formula, symmetry, system, method, result
InGa2Al5N8, P3m1, "neutral Ga-on-In antisite, 64-atom cell, from the pure elements", PET-OMat-S+D3(BJ) (machine-learned potential), ΔE_f -1.8 eV
FeCoAl2(110) surface, Fm-3m, 6.0 Å film, HISS, theoretical electronic band gap 0.0 eV
ordered W0.1Mo0.9, P4/mmm, "Ta_W center, 1 in 4", PET-MAD-S 1.6 (machine-learned potential), energy of substitution -0.5 eV
Hf2SSe3, P3m1, "neutral Se-on-S antisite, 24-atom cell, from the pure elements", rev-vdW-DF2, ΔE_f 0.6 eV
CsKPdH2, I4mm, "(110) surface, 6.0 Å film", r²SCAN, specific surface energy 0.2 J/m2
ordered Al0.625In0.375Sb0.5As0.5, Cm, -, r²SCAN, V/N 29 Å3/atom
VOF(100) surface, Pnma, 10.5 Å film, PBEsol, specific surface energy 0.7 J/m2
TlSbO4, Cmmm, -, GW (G0W0 from r2SCAN), theoretical electronic band gap 1.0 eV